{"compound": "gas-phase reaction Al(Me-amd)3 + H2O → Al(OH)(Me-amd)2 + HMe-amd", "system": "Me-amd: N,N'-dimethylacetamidinato", "method": "ωB97M-V//PBE0-D3(BJ)", "remark": "not checked against measurements; the saddle lies below the separated products; the reactants first form a complex; the barrier from the reactants' complex may be much higher", "Gibbs free energy of activation at 298 K and 1 bar (one step, relative to separated reactants) [kJ/mol]": 32, "Gibbs free energy of activation at 500 K and 1 bar (one step, relative to separated reactants) [kJ/mol]": 67, "Gibbs free energy of activation at 700 K and 1 bar (one step, relative to separated reactants) [kJ/mol]": 101}